{"compound": "a-InZnO (In:Zn = 2:1)", "system": "In atom (bonded to 6 O; 2.82 Å from the defect) at interstitial H (charge -1; as a hydroxyl; nearest metals Zn at 2.1 Å, Zn at 2.4 Å, In at 2.7 Å, In at 2.8 Å and In at 2.9 Å)", "method": "r²SCAN", "remark": "such values missed their lab check, which had only other elements; a learned potential made the glass; it may ionize in a larger cell; metals trap two of the electrons, and in HSE06 such forms are almost never as stable as charge +1; the sign means little, as η is near 1", "C_Q (e²qQ/h) of ¹¹⁵In [MHz]": -188, "EFG asymmetry parameter η": 0.90}
{"compound": "a-InZnO (In:Zn = 1:2)", "system": "In atom (bonded to 5 O; 3.33 Å from the defect) at an O vacancy (charge 0; the missing O was bonded to 2 In and 1 Zn; nearest metals Zn at 1.6 Å, In at 1.7 Å, In at 1.8 Å, In at 3.3 Å and Zn at 3.6 Å)", "method": "LAK on r2SCAN geometries", "remark": "such values missed their lab check, which had only other elements; a learned potential made the glass", "C_Q (e²qQ/h) of ¹¹⁵In [MHz]": 126}
{"compound": "amorphous In-Ga-Zn oxide (In:Ga:Zn = 3:1:2)", "system": "In atom (bonded to 4 O; to 5 O without the defect; 3.29 Å from the defect) at an O vacancy with one H 2.1 Å away (charge -1; as H on metal; the missing O was bonded to 3 In; the metals nearest to the vacant site are In at 1.8 Å, In at 2.1 Å, In at 2.5 Å, In at 3.7 Å and In at 3.7 Å)", "method": "HSE06 on r2SCAN geometries", "remark": "such values missed their lab check, which had only other elements; a learned potential made the glass; the structure isn't a minimum in HSE06; it may ionize in a larger cell; metals trap two of the electrons, and in HSE06 such forms are almost never as stable as charge +1", "C_Q (e²qQ/h) of ¹¹⁵In [MHz]": 298}
{"compound": "a-InZnO (In:Zn = 5:1)", "system": "In atom (bonded to 5 O; 2.05 Å from the defect) at an O vacancy (charge +2; the missing O was bonded to 3 In; nearest metals In at 1.9 Å, In at 2.0 Å, In at 2.2 Å, In at 3.7 Å and In at 3.9 Å)", "method": "LAK on r2SCAN geometries", "remark": "such values missed their lab check, which had only other elements; a learned potential made the glass", "C_Q (e²qQ/h) of ¹¹⁵In [MHz]": -349}
{"compound": "a-InZnO (In:Zn = 1:1)", "system": "In atom (bonded to 4 O; 3.60 Å from the defect) at interstitial H (charge -1; as a hydroxyl; nearest metals Zn at 2.6 Å, Zn at 2.6 Å, In at 2.7 Å, In at 2.7 Å and Zn at 3.0 Å)", "method": "LAK on r2SCAN geometries", "remark": "such values missed their lab check, which had only other elements; a learned potential made the glass; it may ionize in a larger cell; metals trap two of the electrons, and in HSE06 such forms are almost never as stable as charge +1; includes a lasting rearrangement of the glass", "C_Q (e²qQ/h) of ¹¹⁵In [MHz]": 322}
{"compound": "a-InZnO (In:Zn = 1:3)", "system": "In atom (bonded to 5 O; 3.49 Å from the defect) at an O vacancy with one H 3.5 Å away (charge -1; as H on metal; the missing O was bonded to 1 In and 3 Zn; the metals nearest to the vacant site are Zn at 1.5 Å, Zn at 2.0 Å, Zn at 2.1 Å, In at 2.1 Å and In at 3.5 Å)", "method": "LAK on r2SCAN geometries", "remark": "such values missed their lab check, which had only other elements; a learned potential made the glass; it may ionize in a larger cell; metals trap two of the electrons, and in HSE06 such forms are almost never as stable as charge +1", "C_Q (e²qQ/h) of ¹¹⁵In [MHz]": -161}
{"compound": "a-InGaO (In:Ga = 1:5)", "system": "In atom (bonded to 6 O at 2.07 to 2.55 Å), no defects, quench #5", "method": "r2SCAN with semicore states", "remark": "such values missed their lab check, which had only other elements; a learned potential made the glass", "C_Q (e²qQ/h) of ¹¹⁵In [MHz]": -272}
{"compound": "amorphous In-Ga-Zn oxide (In:Ga:Zn = 2:3:1)", "system": "In atom (bonded to 6 O; 3.96 Å from the defect) at an O vacancy (charge +2; the missing O was bonded to 2 In and 2 Ga; nearest metals Ga at 2.4 Å, In at 2.5 Å, Ga at 2.6 Å, In at 2.9 Å and In at 3.6 Å)", "method": "r²SCAN", "remark": "such values missed their lab check, which had only other elements; a learned potential made the glass", "C_Q (e²qQ/h) of ¹¹⁵In [MHz]": 237, "EFG asymmetry parameter η": 0.20}
{"compound": "a-InGaO (In:Ga = 3:1)", "system": "In atom (bonded to 5 O; 2.74 Å from the defect) at an O vacancy holding one H (charge +1; as H on metal; the missing O was bonded to 3 In and 1 Ga; nearest metals In at 2.0 Å, In at 2.4 Å, Ga at 2.5 Å, In at 2.6 Å and In at 2.8 Å)", "method": "HSE06 on r2SCAN geometries", "remark": "such values missed their lab check, which had only other elements; a learned potential made the glass; includes a lasting rearrangement of the glass; the sign means little, as η is near 1", "C_Q (e²qQ/h) of ¹¹⁵In [MHz]": 158}
{"compound": "non-crystalline In–Ga–Zn oxide with [In]:[Ga]:[Zn] = 1:4:1", "system": "In atom (bonded to 6 O; 2.52 Å from the defect) at an O vacancy (charge +2; the missing O was bonded to 1 In and 3 Ga; nearest metals Ga at 2.1 Å, Ga at 2.2 Å, Ga at 2.3 Å, In at 2.5 Å and Ga at 3.1 Å)", "method": "LAK on r2SCAN geometries", "remark": "such values missed their lab check, which had only other elements; a learned potential made the glass; includes a lasting rearrangement of the glass", "C_Q (e²qQ/h) of ¹¹⁵In [MHz]": 192}
{"compound": "non-crystalline In2O3", "system": "In atom (bonded to 5 O at 2.06 to 2.20 Å), no defects, quench #7", "method": "r2SCAN with semicore states", "remark": "such values missed their lab check, which had only other elements; a learned potential made the glass", "C_Q (e²qQ/h) of ¹¹⁵In [MHz]": 204}
{"compound": "a-InGaO (In:Ga = 1:2)", "system": "In atom (bonded to 5 O at 2.05 to 2.17 Å), no defects, quench #6", "method": "r2SCAN with semicore states", "remark": "such values missed their lab check, which had only other elements; a learned potential made the glass", "C_Q (e²qQ/h) of ¹¹⁵In [MHz]": -290}
{"compound": "a-InGaO (In:Ga = 2:1)", "system": "In atom (bonded to 5 O; to 6 O without the defect; 3.58 Å from the defect) at an O vacancy (charge 0; the missing O was bonded to 2 In and 1 Ga; nearest metals In at 1.7 Å, In at 1.9 Å, Ga at 2.0 Å, In at 3.6 Å and In at 3.8 Å)", "method": "r²SCAN", "remark": "such values missed their lab check, which had only other elements; a learned potential made the glass", "C_Q (e²qQ/h) of ¹¹⁵In [MHz]": 363, "EFG asymmetry parameter η": 0.08}
{"compound": "non-crystalline In–Ga–Zn oxide with [In]:[Ga]:[Zn] = 3:2:1", "system": "In atom (with a share of the trapped electrons; neighbours O at 2.10, 2.20 and 2.21 Å; nearest metal Ga at 2.74 Å; 2.1 Å from the defect) at an O vacancy holding one H (charge -1; as H on metal; the missing O was bonded to 2 In and 2 Ga; nearest metals Ga at 1.6 Å, In at 2.1 Å, Ga at 2.2 Å, In at 2.8 Å and Zn at 3.4 Å)", "method": "r²SCAN", "remark": "such values missed their lab check, which had only other elements; a learned potential made the glass; it may ionize in a larger cell; metals trap two of the electrons, and in HSE06 such forms are almost never as stable as charge +1", "C_Q (e²qQ/h) of ¹¹⁵In [MHz]": -283, "EFG asymmetry parameter η": 0.10}
{"compound": "amorphous In-Ga-Zn oxide (In:Ga:Zn = 3:1:1)", "system": "In atom (bonded to 5 O; 3.66 Å from the defect) at an O vacancy with one H 3.4 Å away (charge -1; as H on metal; the missing O was bonded to 2 In, 1 Ga and 1 Zn; the metals nearest to the vacant site are In at 1.9 Å, In at 1.9 Å, In at 2.5 Å, Zn at 2.5 Å and Ga at 3.3 Å)", "method": "LAK on r2SCAN geometries", "remark": "such values missed their lab check, which had only other elements; a learned potential made the glass; metals trap two of the electrons, and in HSE06 such forms are almost never as stable as charge +1", "C_Q (e²qQ/h) of ¹¹⁵In [MHz]": 312}
{"compound": "non-crystalline In–Ga–Zn oxide with [In]:[Ga]:[Zn] = 2:1:1", "system": "In atom (bonded to 6 O at 2.09 to 2.39 Å), no defects, quench #8", "method": "LAK on r2SCAN geometries", "remark": "such values missed their lab check, which had only other elements; a learned potential made the glass", "C_Q (e²qQ/h) of ¹¹⁵In [MHz]": -214}
{"compound": "non-crystalline In–Ga–Zn oxide with [In]:[Ga]:[Zn] = 4:1:1", "system": "In atom (bonded to 5 O at 2.05 to 2.50 Å), no defects, quench #6", "method": "r2SCAN with semicore states", "remark": "such values missed their lab check, which had only other elements; a learned potential made the glass", "C_Q (e²qQ/h) of ¹¹⁵In [MHz]": -330}
{"compound": "non-crystalline In–Ga–Zn oxide with [In]:[Ga]:[Zn] = 1:2:1", "system": "In atom (bonded to 5 O; 3.00 Å from the defect) at interstitial H (charge -1; as a hydroxyl; nearest metals Ga at 2.5 Å, Ga at 2.5 Å, Ga at 2.8 Å, In at 2.8 Å and In at 3.0 Å)", "method": "LAK on r2SCAN geometries", "remark": "such values missed their lab check, which had only other elements; a learned potential made the glass; it may ionize in a larger cell; metals trap two of the electrons, and in HSE06 such forms are almost never as stable as charge +1; includes a lasting rearrangement of the glass", "C_Q (e²qQ/h) of ¹¹⁵In [MHz]": 223}
{"compound": "non-crystalline In–Ga–Zn oxide with [In]:[Ga]:[Zn] = 10:1:1", "system": "In atom (bonded to 5 O; to 6 O without the defect; 3.90 Å from the defect) at interstitial H (charge -1; as a hydroxyl; nearest metals In at 2.5 Å, In at 2.7 Å, In at 2.8 Å, Ga at 2.8 Å and Ga at 2.9 Å)", "method": "LAK on r2SCAN geometries", "remark": "such values missed their lab check, which had only other elements; a learned potential made the glass; it may ionize in a larger cell; metals trap two of the electrons, and in HSE06 such forms are almost never as stable as charge +1", "C_Q (e²qQ/h) of ¹¹⁵In [MHz]": -303}
{"compound": "non-crystalline In–Ga–Zn oxide with [In]:[Ga]:[Zn] = 5:1:3", "system": "In atom (bonded to 5 O; to 6 O without the defect; 2.74 Å from the defect) at an O vacancy (charge +2; the missing O was bonded to 2 In and 2 Zn; nearest metals Zn at 2.4 Å, In at 2.6 Å, Zn at 2.6 Å, In at 2.7 Å and In at 3.3 Å)", "method": "LAK on r2SCAN geometries", "remark": "such values missed their lab check, which had only other elements; a learned potential made the glass; includes a lasting rearrangement of the glass", "C_Q (e²qQ/h) of ¹¹⁵In [MHz]": -307}
{"compound": "a-InGaO (In:Ga = 1:1)", "system": "In atom (bonded to 4 O; to 5 O without the defect; 3.89 Å from the defect) at an O vacancy with one H 3.3 Å away (charge -1; as H on metal; the missing O was bonded to 1 In and 2 Ga; the metals nearest to the vacant site are In at 1.5 Å, Ga at 1.7 Å, Ga at 2.7 Å, Ga at 3.5 Å and In at 3.7 Å)", "method": "LAK on r2SCAN geometries", "remark": "such values missed their lab check, which had only other elements; a learned potential made the glass; metals trap two of the electrons, and in HSE06 such forms are almost never as stable as charge +1", "C_Q (e²qQ/h) of ¹¹⁵In [MHz]": 266}
{"compound": "non-crystalline In–Ga–Zn oxide with [In]:[Ga]:[Zn] = 5:1:6", "system": "In atom (bonded to 6 O at 2.08 to 2.37 Å), no defects, quench #7", "method": "LAK on r2SCAN geometries", "remark": "such values missed their lab check, which had only other elements; a learned potential made the glass", "C_Q (e²qQ/h) of ¹¹⁵In [MHz]": 249}
{"compound": "amorphous In-Ga-Zn oxide (In:Ga:Zn = 2:1:3)", "system": "In atom (bonded to 4 O; to 5 O without the defect; 2.53 Å from the defect) at an O vacancy with two H 3.6 and 3.9 Å away (charge +2; as one H on metal and a hydroxyl; the missing O was bonded to 1 In and 3 Zn; the metals nearest to the vacant site are Zn at 1.7 Å, Zn at 2.2 Å, Zn at 2.2 Å, In at 2.5 Å and Zn at 3.0 Å)", "method": "LAK on r2SCAN geometries", "remark": "such values missed their lab check, which had only other elements; a learned potential made the glass", "C_Q (e²qQ/h) of ¹¹⁵In [MHz]": 430}